First-principles data

formula, case, functional, remark, result
"GaN(10-10), with one NH2 on each top Ga and one H on each top N", "band of the N-H stretch of weakly hydrogen-bonded NH bonded to three Ga (6 modes per cell), 1.0 nm² cell", r2SCAN+rVV10, -, intensity-weighted band centre (harmonic) 3331 1/cm; harmonic wavenumber ν̃ of the deuterated analogue (D instead of H) 2434 1/cm
cubic In2O3, "vacant In site next to N substituting for O, charge +2, C1 symmetry, local vibrational mode: the highest of 3 found about its light atoms", HSE06 at r2SCAN's lattice, "its lab check passed, but had no case like this; the defect has a further local mode, which wasn't calculated", harm. freq. 1417 1/cm
Si(001)-(2×1):H surface (termination intact outside the sites involved), "band of the rock of SiH3 bonded to Ge (2 modes per cell) at the reacting site after the step SiH3CH3(g) → SiH3* + CH3* (at the two atoms of one dimer (bare Ge and bare Ge)), 2.4 nm² surface cell", DFT-PBEsol, the product may have lower forms, intensity-weighted band centre (harmonic) 476 1/cm
gaseous SnF2Br, name: bromodifluorotin, ωB97X-D3(BJ), -, "ω_1 (harmonic, 6 modes in ascending order) 103 1/cm; ω_2 (harmonic, 6 modes in ascending order) 135 1/cm; ω_3 (harmonic, 6 modes in ascending order) 175 1/cm; ω_4 (harmonic, 6 modes in ascending order) 269 1/cm; ω_5 (harmonic, 6 modes in ascending order) 623 1/cm; ω_6 (harmonic, 6 modes in ascending order) 625 1/cm"
"hydroxylated MgO(111), with 13.1 bridging OH per nm²", "band of the O-H stretch of weakly hydrogen-bonded OH bonded to three Mg (one mode per cell) at the reacting site after the step O-H* + MoO2Cl2 → O-MoO2Cl* + HCl, 0.9 nm² surface cell", rev-vdW-DF2, such values missed their lab check in r2SCAN+rVV10; the product may have lower forms, harm. freq. 3652 1/cm
β-phase Si3N4 (0001) surface with areal densities of 6.0 NH2/nm² and 6.0 NH/nm², "band of the scissor of NH2 bonded to Si (3 modes per cell) at the reacting site before the step N-H* + Si(nPr)Cl3 → N-Si(nPr)Cl2* + HCl, 1.5 nm² surface cell", r2SCAN+rVV10, such values missed their lab check in r2SCAN+rVV10, intensity-weighted band centre (harmonic) 1529 1/cm; harmonic wavenumber ν̃ of the deuterated analogue (D instead of H) 1142 1/cm
α-cristobalite SiO2(101) with 4.9 single silanols per nm², "band of the bend of OH bonded to Mo and Si (one mode per cell) at the reacting site after the step Mo(CO)6 → Mo(CO)5* + CO, 1.6 nm² cell", DFT-PBEsol, such values missed their lab check in r2SCAN+rVV10; the product may have lower forms, harm. freq. 1139 1/cm
gaseous ReI3⁻, "sextet, anion of: rhenium triiodide", ωB97X-D3(BJ), -, "ω_1 (harmonic, 6 modes in ascending order) 21 1/cm; ω_2 (harmonic, 6 modes in ascending order) 21 1/cm; ω_3 (harmonic, 6 modes in ascending order) 42 1/cm; ω_4 (harmonic, 6 modes in ascending order) 148 1/cm; ω_5 (harmonic, 6 modes in ascending order) 186 1/cm; ω_6 (harmonic, 6 modes in ascending order) 188 1/cm"